Computed values

B2 SrCd was studied in WC, where its computed band gap equals 0.00 eV.